First-principles data

| crystal | space group | functional | atomic volume [Å³ per atom] |
|---|---|---|---|
| SnPbCa$_{2}$O$_{6}$ | P4/mmm, no. 123 | SevenNet-l3i5 (machine-learned potential) | 14.4 |